At the DFT-r2SCAN level, a nearest-neighbor Be_{i}–Fe_{Ga} pair in Ga1 N1 (in its lowest form at each charge) (remark: not checked against measurements) shows an ε(0/1+) − Ev of 2.19 eV, a shift per unit pressure of the (+1/0) defect level measured from the valence band edge, ET − EV of 21 meV/GPa and a d(EC − ET)/dp, +1/0 level of 15 meV/GPa. According to rev-vdW-DF2, subsurface interstitial C under the Si-terminated MnP-type RhSi(011) surface (axes b < a < c, 1.3 C atoms/nm², most stable site 2.15 to 4.3 Å deep) (remark: a whole plane shifted sideways, so it may depend on the slab's size) has a vertical position of C above the clean surface's outermost atoms of -4.29 Å, a shortest C–Rh distance of 1.92 Å, a shortest C–Si distance of 1.94 Å and a partial charge on C from Bader analysis of -1.05 e. At the LC-ωPBE-D3(BJ)/SMD//B3LYP-D4 level, the aqueous cleavage of the Si-O bond of Si(OSiH3)2(O⁻)-OSiH3 (a cluster model of SiO2 in an alkali) by water (helped by H3PO4) (3 further explicit waters, etchant at 1 mol/L, associative path) (remark: this method missed its lab check; in ωB97M-V/SMD it lies below a neighboring minimum, so is no barrier from that side) shows a free energy of the Si–O bond-forming transition state TS1 relative to the isolated reactants at 25 °C of -1.2 kJ/mol and a Gibbs free energy of TS3 (H transfer) relative to the separated reactants at 25 °C of -6.9 kJ/mol. At the RPBE//rev-vdW-DF2 level, dissociation of adsorbed MoF6 into MoF5* and F* on Si-terminated MoSi2(112) (tetragonal phase) bearing 3.2 N(CH3)2 per nm² (1.24 nm² cell) (remark: the saddle is mainly another motion than the bond's breaking; the clean surface's value is doubtful; it binds differently on the clean surface) shows a transition-state energy relative to that on the clean surface, both referenced to the gas phase of 0.86 eV. At the DD-r²SCAN + one-dimensional multiphonon theory with HSE06 coupling level, the C_{i} defect in monoclinic ZrO2 (space group P21/c) (net spin 0 μB at charge 0 and 1 μB at charge -1, in a metastable form at charge 0) (remark: one charge is never the lowest (negative U); a lower electronic state was found; the host also self-traps holes; from an extrapolated curve; other routes probably dominate; depends on where the coupling is taken; such values missed their lab check badly, and real capture can be far faster) shows a hole-capture cross section of the -1 charge state at 300 K, direct multiphonon process of 1.3e-23 cm². At the DFT-r2SCAN level, a regular Si-Si bond with added 2 F near the interface of SiO2 on relaxed Si0.5Ge0.5(001) (0.7 Å into the Si0.5Ge0.5 from interface 2) (remark: one site in one model; one charge is only metastable; the same calculation in HSE06 missed its lab check) shows a Fermi level position above the Si0.5Ge0.5 VBM where the stable charge state changes between +2 and 0 of -0.86 eV. According to r²SCAN ΔSCF on r²SCAN+rVV10 geometries, a surface Al atom (bonded to 3 O, and to N of the adsorbate; 0.4 Å above the adsorbate-free surface's top heavy atom; Al-O 1.73 to 1.75 Å, Al-adsorbate N 1.94 Å) beside intact adsorbed Ta(NMe2)5 on bare α-Al2O3 (0001) substrate (coverage 0.73 per nm²) (remark: its lab check passed, but had no case like this; partly dissociated, with a bond stretched by over 18%; at best metastable, as a reacted form is lower) has an aluminum 2p3/2 core-electron binding energy shift (ΔCEBE) from the same level in the substrate of -1.06 eV, an Al 2p3/2 core-level shift excluding final-state screening, relative to the same line of the substrate of -1.19 eV and an Al 2p3/2 core-level shift from the substrate line (final-state part only) of 0.13 eV. At the r²SCAN molecular dynamics level, one impact of a neutral 25 eV Ar atom on β-Si3N4 (0001) face with 6.0 NH2/nm² plus 6.0 NH/nm², after 6.0/nm² of the NH2 were swapped for Cl (incident along the normal, aimed at a point 0.1 Å from the highest Si atom, on a line that passes 1.00 Å from Cl 1.7 Å above the top and 0.10 Å from Si 0.1 Å below the top, slab at 0 K, depths below the host's highest atom, negative above it) (remark: one trajectory, not a mean) shows a ΔE_pot(t = 1.2 fs) of -0.01 eV, a ΔE_pot(t = 7.1 fs) of 0.09 eV, a ΔE_pot(t = 13 fs) of 1.04 eV, a ΔE_pot(t = 19 fs) of 5.36 eV, a ΔE_pot(t = 24.2 fs) of 9.20 eV and a ΔE_pot(t = 27.1 fs) of 8.18 eV. At the LAK on r²SCAN geometries level, an O atom (bonded to 2 In and 2 Ga; 3.83 Å from the defect) at an O vacancy holding one H (charge -1; as H on metal; the missing O was bonded to 1 In and 2 Ga; nearest metals In at 1.7 Å, Ga at 1.9 Å, Ga at 2.4 Å, In at 3.2 Å and Ga at 3.4 Å) in amorphous In-Ga oxide (In:Ga = 2:1) (remark: such values missed their lab check; a learned potential made the glass; it may ionize in a larger cell; metals trap two of the electrons, and in HSE06 such forms are almost never as stable as charge +1) shows a ¹⁷O quadrupolar coupling constant C_Q of 0.89 MHz. According to harmonic transition-state theory on rev-vdW-DF2, the reaction Zr(C2H5)CpCl2* → ZrCpCl2* + C2H5* on Al-terminated D023-ZrAl3(110) (remark: this method missed its lab check on barriers) has a log10 of the reverse reaction rate per site in s⁻¹ at unit coverages and 300 °C of 6.7. At the TASK level, a Si vacancy with added 3 H near the interface of nitrided SiO2 on 4H-SiC(11-20) (2.2 Å into the 4H-SiC from interface 1) (remark: one site in one model; a metastable level in HSE06; the defect moves or rebonds away from this site; includes a wider rearrangement of the stack; its depth differs with its charge; the same calculation in HSE06 missed its lab check) shows a +3/+2 CTL referenced to the 4H-SiC VBM of 0.16 eV. At the r²SCAN on r²SCAN+rVV10 geometries level, a freestanding ZrO2 membrane with (101) faces and 6 cation layers, derived from the tetragonal P42/nmc polymorph (indexed on a 3.6 × 3.6 × 5.2 Å cell, bare, doped with 2 Lu for Zr and 1 O vacancy per 45 Å² cell, dopants in the second cation layer) (remark: not checked against measurements) shows an E_sol, Lu from bixbyite Lu2O3, monoclinic ZrO2 given off of -0.441 eV per Lu and a change in vacuum-level discontinuity on dopant incorporation (surface near the dopants minus remote surface) of -0.96 eV.